Q: What does RPBE//r2SCAN+rVV10 give for the reaction O-Ta(NMe2)3(OH)* + H2O → O-Ta(NMe2)2(OH)2* + HNMe2 (co-reactant's ligand exchange; following O-H* + Ta(NMe2)5 → O-Ta(NMe2)4* + HNMe2 and then O-Ta(NMe2)4* + H2O → O-Ta(NMe2)3(OH)* + HNMe2; the grafted Ta is bonded to one O of the surface) on α-cristobalite SiO2(101) with a single-silanol density of 4.9 nm⁻² (1.63 nm² cell) (remark: r2SCAN+rVV10 missed its lab check on barriers)?
A: The ΔE‡ relative to the adsorbed reactants is 0.78 eV, the ETS relative to the separated reactants is 0.38 eV, the back-reaction barrier from the surface-bound products is 1.17 eV and the effective barrier with desorption included (largest climb from any state to a later one along the reaction path) is 0.78 eV.

Q: What does rev-vdW-DF2//r2SCAN+rVV10 give for the reaction SbH3(g) → SbH2* + H* (dissociative adsorption) at the two atoms of the upper terrace's last dimer (bare Si and bare Si) on otherwise H-covered Si(001)-2×1 with rebonded SB steps (4.73 nm² cell) (remark: r2SCAN+rVV10 missed its lab check on barriers; a barrierless path may exist; a lower path may exist)?
A: The activation energy with respect to the adsorbed reactant is 0.11 eV, the transition state energy with respect to the isolated reactants is -0.25 eV, the ΔE‡_rev is 2.17 eV and the overall energy barrier (largest rise from any state to a later one) is 0.11 eV.